First-principles data

## CaW2O6 (calcium tungsten oxide) (Pnma)
DFT-HSE06 results
computed band gap: 0.00 eV